DFT results

learned potential, on a structure that it relaxed and DFT didn't gives a (101) slab of CaMgPd [Pnma] a H adsorption energy from a machine-learned potential (geometry optimized with that potential, not DFT) of -0.44 eV, an E<sub>ads</sub> of CO (MLIP energy and geometry, no DFT relaxation) of -0.74 eV and an E<sub>ads</sub>(H) − E<sub>ads</sub>(CO) (ML potential energies and geometry, not DFT-relaxed) of 0.30 eV.

learned potential, on a structure that it relaxed and DFT didn't predicts that the (10-1) surface of TaMoS3 [P21/m] (slab: large) has a H adsorption energy from a machine-learned potential (geometry optimized with that potential, not DFT) of 0.12 eV, a N adsorption energy from a machine-learned potential (geometry optimized with that potential, not DFT) of 2.91 eV and a MLIP-predicted adsorption energy difference (H minus N) at the MLIP-optimized geometry without DFT reoptimization of -2.79 eV.

learned potential, on a structure that it relaxed and DFT didn't predicts that a (100) slab of Nd<sub>3</sub>Ru<sub>4</sub>Ge<sub>13</sub> [Pm-3n] has a H adsorption energy from a machine-learned potential (geometry optimized with that potential, not DFT) of -0.47 eV, a S adsorption energy from a machine-learned potential (geometry optimized with that potential, not DFT) of -1.97 eV and a MLIP-predicted adsorption energy difference (H minus S) at the MLIP-optimized geometry without DFT reoptimization of 1.50 eV.

learned potential, on a structure that it relaxed and DFT didn't gives a (110) slab of CoRuAlSi [F-43m] a H adsorption energy from a machine-learned potential (geometry optimized with that potential, not DFT) of -0.48 eV.